Computed values

compound & system & theory & B-N distance to the leaving ligand in the reactant [Å] & total Wiberg-Mayer bond order to the leaving ligand & relaxed force constant of the bond that breaks [N/m] & Bader charge on the leaving ligand in the reactant [e] & electronic dissociation energy to unrelaxed fragments [kJ/mol] \\
\hline
the gas-phase reaction BH2(NMe2) → BH2 + NMe2 & - & PBE0-D3(BJ) & 1.384 & 1.45 & 692 & -0.69 & 571 \\
gas-phase reaction BCl(NH2)2 → BCl(NH2) + NH2 & - & PBE0-D3(BJ) & 1.404 & 1.23 & 628 & -0.74 & 557 \\
the gas-phase reaction BH2(NEt2) → BH2 + NEt2 & - & PBE0-D3(BJ) & 1.384 & 1.46 & 687 & -0.68 & 578 \\
gas-phase reaction BH3(NCMe) → BH3 + MeCN & NCMe: acetonitrile & PBE0-D3(BJ) & 1.535 & 0.85 & 234 & -0.08 & 179 \\
gas-phase reaction BCl2(NHEt) → BCl2 + NHEt & - & PBE0-D3(BJ) & 1.383 & 1.34 & 687 & -0.68 & 567 \\
the gas-phase reaction B(NMe2)2(OiPr) → B(NMe2)(OiPr) + NMe2 & - & PBE0-D3(BJ) & 1.433 & 1.11 & 530 & -0.75 & 473 \\
gas-phase reaction BMe3(NH2Me) → BMe3 + MeNH2 & - & PBE0-D3(BJ) & 1.669 & 0.67 & 149 & 0.08 & 166 \\
gas-phase reaction B(NHtBu)3 → B(NHtBu)2 + NHtBu & - & PBE0-D3(BJ) & 1.433 & 1.14 & 532 & -0.75 & 508 \\